[PBE] orthorhombic MgSiO₃ perovskite, (100) surface plane, film thickness 9.9 Å: electron affinity = 2.9 eV
[LDA+U] 2H delafossite CuInO₂, (11-20) surface plane, film thickness 6.7 Å: E_vac − E_VBM = 5.3 eV